| Formula | Space group | Method | Result |
|---|---|---|---|
| Al5Si | Cmmm, No. 65 | PBEsol | near-Fermi-level density of states (DOS, window half-width ≈ 0.2 eV) 0.400 states/eV per atom |
| PtSnTe3S | P3m1, No. 156 | r2SCAN+rVV10 | near-Fermi-level density of states (DOS, window half-width ≈ 0.2 eV) 0.347 states/eV per atom |
| Sr2AlAsO6 | Fm-3m, No. 225 | HLE16 | direction-averaged optical dielectric constant 3.785; directionally averaged long-wavelength refractive index 1.946; linear birefringence (e-ray index minus o-ray index) 0.000 |
| Cu3In2 | P-3m1, No. 164 | r2SCAN | atomic volume 17 Å³/atom |